Formula & Symmetry & System & Functional & Result \\
\hline
Rb2SeS2 & Cmc21 & - & DFT-HSE06 & theoretical direct band gap 2.08 eV \\
Mn$_{2}$ScO$_{5}$ & Cmcm, #63 & (110) surface plane & DFT-r2SCAN & IP 4.71 eV \\
HoPt$_{7}$Si$_{2}$ & I4/mmm, #139 & - & linear response in r²SCAN & EPC constant λ calculated with r2SCAN 0.18 \\
ScTaC & R-3m & spin-orbit: if heavy & Eliashberg theory (on r²SCAN's linear response, with PBEsol's spin-orbit correction) & isotropic Eliashberg T$_{c}$ 0.0 K; T$_{c}$ (anisotropic Eliashberg, r2SCAN, any SOC correction included) 0.0 K; electron-phonon coupling constant 0.27; logarithmic average phonon frequency ω$_{log}$ in r2SCAN, including any spin-orbit correction 26.6 meV; linear specific heat coefficient γ$_{el}$ (r2SCAN, incl. any SOC correction) 2.82 mJ/(mol K²); electron–phonon coupling constant times mean square phonon energy (r2SCAN, including any spin–orbit correction) 473 meV² \\
La$_{2}$ReO$_{5}$ & I4/m, #87 & - & r²SCAN+rVV10 & cell volume per atom 14.9 Å³/atom \\
Rb2PdP2 & Cmcm & - & DFT-r2SCAN & magnetic moment 0.00 Bohr magnetons per atom \\
LiAsF$_{6}$·H$_{2}$O & Imma, #74 & (211) surface plane & r²SCAN+rVV10 & E$_{surf}$ 0.39 J m⁻² \\
Ba2Mg3Si4 & C2/m & (203) surface & DFT-r2SCAN & work function 2.86 eV \\